DFT results

the reaction MoO2Cl2* → MoO2Cl* + Cl* on Si-terminated tetragonal MoSi2(112) precovered with 7.3 H per nm², 1.24 nm² cell by harmonic transition-state theory on RPBE//rev-vdW-DF2 (remark: the surface itself rearranges; the layer rearranges into a higher form than its reference, and a lower one may exist; may be too fast, as any rise to the separated fragments isn't counted) → base-10 logarithm of the reaction probability per incident gas molecule at 300 °C, if not blocked by the layer -0.1
the reaction HCOOH* → COOH* + H* on Ir(111) precovered with 1.9 acac per nm², 1.61 nm² cell, acac: acetylacetonate by harmonic transition-state theory on r2SCAN+rVV10//rev-vdW-DF2 (remark: the same calculation in rev-vdW-DF2 missed its lab check on clean surfaces' barriers; any barrier to entering the layer is left out) → base-10 logarithm of the reaction probability per incident gas molecule at 300 °C, if not blocked by the layer -0.4
surface reaction Si$_2$Cl$_6$(a) → 2 SiCl$_3$(a) on Si-terminated NbSi$_2$ (10-12) precovered with 13.7 Si per square nanometre, 1.53 nm² cell by harmonic transition-state theory on RPBE//rev-vdW-DF2 (remark: the layer has a lower arrangement that the search missed; DFT didn't follow the whole path; may be too fast, as any rise to the separated fragments isn't counted) → log10 of the reaction probability per incident gas molecule at 300 °C -16.5
SiH$_3$CH$_3$* → SiH$_2$CH$_3$* + H* step on Si-terminated NiSi$_2$(111) at a CH$_2$CHCH$_2$ precoverage of 5.2 nm⁻², 1.15 nm² cell by harmonic transition-state theory on optB88-vdW//rev-vdW-DF2 (remark: the same calculation in rev-vdW-DF2 missed its lab check on clean surfaces' barriers; the layer has a lower arrangement that the search missed; the surface itself rearranges; the search may have missed a lower arrangement of the layer) → base-10 logarithm of the reaction probability per incident gas molecule at 300 °C, if not blocked by the layer -14.2
MoO$_2$Br$_2$* → MoOBr$_2$* + O* on Mo(321) precovered with 12.6 NH/nm², 1.11 nm² cell by harmonic transition-state theory on optB88-vdW//rev-vdW-DF2 (remark: the same calculation in rev-vdW-DF2 missed its lab check on clean surfaces' barriers; the barrier may be far too high, as the top wasn't joined to the reactant; no saddle, as the path falls straight to the products; may be too fast, as any rise to the separated fragments isn't counted) → base-10 logarithm of the reaction probability per incident gas molecule at 300 °C, if not blocked by the layer 0.0
the reaction Ru(CH2CHCHCH2)(PhEt)* → Ru(cyclo[C(CHCH3)CHCHCHCHCH])(CH2CHCHCH2)* + H* on Ru(0001) precovered with 7.5 NH per nm², 1.59 nm² cell, PhEt: ethylbenzene by harmonic transition-state theory on optB88-vdW//rev-vdW-DF2 (remark: the same calculation in rev-vdW-DF2 missed its lab check on clean surfaces' barriers; the layer has a lower arrangement that the search missed; may be too fast, as any rise to the separated fragments isn't counted) → base-10 logarithm of the reaction probability per incident gas molecule at 300 °C, if not blocked by the layer 0.0
adsorbed SiH$_3$N(CH$_3$)$_2$ → adsorbed SiH$_2$N(CH$_3$)$_2$ + adsorbed H on Co/Si-terminated CoSi(100) bearing 3.2 Me-amd ligands per nm², 1.56 nm² cell, Me-amd: N,N'-dimethylacetamidinate by harmonic transition-state theory on optB88-vdW//rev-vdW-DF2 (remark: the same calculation in rev-vdW-DF2 missed its lab check on clean surfaces' barriers; the layer has a lower arrangement that the search missed; any barrier to entering the layer is left out; may be too fast, as any rise to the separated fragments isn't counted) → base-10 logarithm of the reaction probability per incident gas molecule at 300 °C, if not blocked by the layer -2.5
reaction AlH3(N(CH3)3)* → AlH3* + N(CH3)3* on Al/Sc-terminated Al3Sc(111) precovered with 5.2 I per nm², 1.16 nm² cell by harmonic transition-state theory on RPBE//rev-vdW-DF2 (remark: no saddle was found on the path; may be too fast, as any rise to the separated fragments isn't counted) → base-10 logarithm of the reaction probability per incident gas molecule at 300 °C, if not blocked by the layer -10.2